First-principles data

1. Al<sub>3</sub>CsSb<sub>2</sub>Te<sub>2</sub> [#119]: r²SCAN+rVV10 mass density 4.50 g/cm³, energy relative to competing phases 32 meV atom⁻¹, cohesive energy 3.40 eV per atom
2. half-Heusler RhHfAs [#216]: DFT (r2SCAN) mass density 10.72 g/cm³, energy relative to competing phases -92 meV atom⁻¹, cohesive energy 5.96 eV per atom
3. Hf<sub>24</sub>Si<sub>7</sub>PoO<sub>64</sub> [#5]: DFT (r2SCAN) mass density 9.22 g/cm³, cohesive energy 7.35 eV per atom
4. GeSi<sub>5</sub>C<sub>6</sub> [#156]: r²SCAN+rVV10 mass density 3.74 g/cm³, energy relative to competing phases 65 meV atom⁻¹, cohesive energy 6.40 eV per atom
5. hexagonal La<sub>2</sub>O<sub>2</sub>S: DFT (r2SCAN) mass density 5.72 g/cm³, energy relative to competing phases -121 meV atom⁻¹, cohesive energy 6.76 eV per atom; vs observed: density = 5.77 g/cm³
6. GaIn<sub>3</sub>N<sub>4</sub> [#121]: r²SCAN+rVV10 mass density 6.81 g/cm³, energy relative to competing phases 32 meV atom⁻¹, cohesive energy 4.01 eV per atom
7. WTaHfC<sub>3</sub> [#186]: DFT (r2SCAN) mass density 14.34 g/cm³, cohesive energy 8.10 eV per atom, Fermi-level density of states 0.345 per eV per atom
8. CrGa<sub>3</sub>O<sub>6</sub> [#11]: r²SCAN+U mass density 5.64 g/cm³, energy relative to competing phases 0 meV atom⁻¹
9. monoclinic Pr₂CuGe₆H₄ [C2/m]: DFT (r2SCAN) mass density 5.89 g/cm³, Fermi-level density of states 0.106 per eV per atom
10. LiCu6O8F [R3m]: DFT (r2SCAN) mass density 5.09 g/cm³, cohesive energy 3.95 eV per atom, Fermi-level density of states 0.243 per eV per atom
11. CsIr4Al3Sn [P4/nmm]: r²SCAN+rVV10 mass density 10.79 g/cm³, cohesive energy 5.82 eV per atom, Fermi-level density of states 0.252 per eV per atom
12. TlBa6Ru2Nb3O18 [P-3m1]: r²SCAN+rVV10 mass density 6.70 g/cm³, energy relative to competing phases 54 meV atom⁻¹, cohesive energy 6.06 eV per atom